DFT results

compound	symmetry	case	theory	result
L12 PdCu3	Pm-3m	-3% uniaxial strain along [111], other dimensions held	hybrid DFT (HSE06)	N(E) within ~0.2 eV of E_F 0.247 states/eV per atom; mean carrier speed at the Fermi energy 9.967 10⁵ m/s; strain energy per atom 9.556 meV atom⁻¹; uniaxial stress σ (positive in tension) -7.511 GPa
Zr4WN4	I4/m	-	DFT (r2SCAN)	N(E) within ~0.2 eV of E_F 0.190 states/eV per atom
orthorhombic SrRuAl2	Cmcm, No. 63	-	DFT (PBEsol)	N(E) within ~0.2 eV of E_F 0.680 states/eV per atom; VRH shear modulus G 28.45 GPa; Young's modulus E in the Hill approximation 72.89 GPa; isotropic Poisson ratio (VRH) 0.281; longitudinal sound speed in the polycrystalline material 4.449 km/s; polycrystalline transverse sound velocity 2.455 km/s
Ti4PbSiN2	P-6m2	on the lattice of Ti4SnSiN2	DFT (PBEsol)	N(E) within ~0.2 eV of E_F 0.619 states/eV per atom; VRH shear modulus G 86.04 GPa; Young's modulus E in the Hill approximation 222.4 GPa; second-order elastic constant C11 265.1 GPa; second-order elastic constant C12 109.8 GPa; second-order elastic constant C13 144.2 GPa